First-principles data

Task: estimate the PBEsol result for triclinic Ge4HfSn2SiO16 (P1, #1).
Answer: energy of formation -1.91 eV per atom

Task: estimate the PBEsol result for TaTi5C4Si2 (P3m1).
Answer: energy of formation -0.87 eV per atom